First-principles data

Compound & System & Theory & Remark & Result \\
\hline
bare ruthenium(0001) & RuO4 adsorbed on a full inhibitor layer of butylamine (bound by BuNH2 → C4H10N* + ½ H2; 2.5 per nm²), 1.57 nm² of surface per supercell & r²SCAN+rVV10 & not checked against measurements & E$_{ads}$ of the molecule (negative = bound) -5.31 eV \\
the gas-phase dissociative electron attachment e⁻ + Rh(SiH3)(CO)3 → Rh(CO)3 + SiH3⁻ & - & r²SCAN-D4//ωB97X-D3(BJ) & not checked against measurements & thermodynamic threshold energy at 0 K 1.43 eV \\
reduced-density amorphous InGaZnO$_{4}$ (ρ = 5.24 g cm⁻³) & O atom (bonded to 2 Ga and 1 Zn; 3.61 Å from the defect) at an O vacancy (charge +2; the missing O was bonded to 1 In, 2 Ga and 1 Zn; nearest metals Ga at 1.9 Å, Ga at 2.0 Å, Zn at 2.1 Å, In at 2.5 Å and Zn at 3.7 Å) & LAK on r²SCAN geometries & such values missed their lab check; a learned potential made the glass; includes a lasting rearrangement of the glass & C_Q(¹⁷O) 3.74 MHz \\
free-standing HfO$_{2}$ slab (parent phase: polar orthorhombic Pca21, orientation: (101), cation layers: 6) & polar axis: c, cell area: 36 Å², adsorbed H$_{2}$O: 3 per face, H⁺ moved from positive to negative face: 1 & HSE06 on r²SCAN+rVV10 geometries & not checked against measurements; sensitive to the arrangement of H & difference in vacuum energy level, positively poled face minus negatively poled face -0.13 eV; change in ionization potential relative to the bare film (from the bulk VBM, averaged over both surfaces) -1.25 eV \\
reaction MoCp(CO)2(NO)* → Mo(CO)2(NO)* + (Cp)* on Mo(111) & - & rev-vdW-DF2 & it probably has a faster way to split & length of the breaking Mo-C bond in the transition state 3.21 Å; rigid-slab imaginary frequency at the first-order saddle point, given as a positive number 63 cm⁻¹; transition-state net Bader charge of the adsorbate -2.89 e; ΔZPE‡ (forward) -0.10 eV \\
α-cristobalite SiO$_{2}$(101) with 4.9 Q³ silanols/nm² & F atom (in a molecule with no bond to the surface; bonded to C; one of 3 alike) of intact adsorbed CF3COOH, coverage = 0.61/nm2 & PBEsol ΔSCF on r²SCAN+rVV10 geometries & its lab check passed, but had no case like this & binding energy E$_{b}$ of the fluorine 1s level with respect to the vacuum level of the surface without adsorbates (calibrated to one measured line) 694.09 eV \\
Si$_{0.5}$Ge$_{0.5}$(100)-(2×1):Cl surface with one Cl bonded to each dimer atom & recoil ejection of Cl from the surface, topmost Cl, bonded to 1 surface Ge atom, initial velocity along the outward normal, 1.22 nm² supercell, T = 0 K & r²SCAN molecular dynamics & not checked against measurements & critical recoil energy 3.93 eV; recoil threshold in units of the frozen-atom removal energy 1.11 \\
amorphous Ta$_{2}$O$_{5}$ with 4.7 OH/nm² & HfCl4 adsorbed on a full inhibitor layer of butanethiol (bound by BuSH + OH* → C4H9S* + H2O; 3.1 per nm²), 1.27 nm² of surface per supercell & HSE06-D3(BJ)//r²SCAN+rVV10 & not checked against measurements; one patch of a glass that a learned potential made; the slab has a lower form & E$_{ads}$ of the molecule (negative = bound) -1.67 eV \\